Computed values

Task: estimate the DFT (r2SCAN) result for tetragonal ZrSnO4 [I41md, no. 109].
Answer: formation energy per atom -2.74 eV per atom

Task: estimate the r2SCAN+rVV10 result for Rb4Te3S3 [P1].
Answer: formation energy per atom -0.95 eV per atom

Task: estimate the DFT (r2SCAN) result for Ta4CrSi3 [I4/mcm] (no spin).
Answer: formation energy per atom -0.55 eV per atom

Q: What does DFT (r2SCAN) give for Dy2Cu2Ge3 [Cmcm]?
A: The formation energy per atom is -0.69 eV per atom.

Q: What does DFT (r2SCAN) give for orthorhombic ScCoB2 [Pnma, no. 62]?
A: The formation energy per atom is -0.66 eV per atom.

Task: estimate the DFT (r2SCAN) result for tetragonal Hf4CoSi [P4/mcc, no. 124].
Answer: formation energy per atom -0.45 eV per atom

Task: estimate the DFT (r2SCAN) result for hexagonal rhenium disilicide [P6222, no. 180] (no spin).
Answer: formation energy per atom -0.05 eV per atom
Measurements on ReSi2 (phase not stated) find a formation enthalpy of -69.2 kJ/mol (298 K).

Q: What does DFT (r2SCAN) give for NaW3O8 [Amm2]?
A: The formation energy per atom is -2.22 eV per atom.

Task: estimate the r2SCAN+rVV10 result for monoclinic Mg3CdSb4 [P21, no. 4].
Answer: formation energy per atom -0.29 eV per atom

Q: What does DFT (r2SCAN) give for triclinic W2Si3O12 [P1, no. 1]?
A: The formation energy per atom is -2.66 eV per atom.

Q: What does hybrid DFT (HSE06) give for GaAl4As5 [P3m1]?
A: The formation energy per atom is -0.58 eV per atom.

Q: What does hybrid DFT (HSE06) give for monoclinic Li2Ti4O9 [P21/m, no. 11]?
A: The formation energy per atom is -3.00 eV per atom.

Task: estimate the DFT (r2SCAN) result for rhombohedral ZnBeS2 [R3m, no. 160].
Answer: formation energy per atom -1.05 eV per atom

Task: estimate the DFT (r2SCAN) result for orthorhombic Cu5NiGa2S8 [Imm2, no. 44].
Answer: formation energy per atom -0.38 eV per atom

Q: What does r2SCAN+rVV10 give for K2SrTe [I4/mmm]?
A: The formation energy per atom is -0.96 eV per atom.

Q: What does r2SCAN+rVV10 give for rhombohedral Cs3Rb6Tl3Re12Te29Se [R3, no. 146]?
A: The formation energy per atom is -0.47 eV per atom.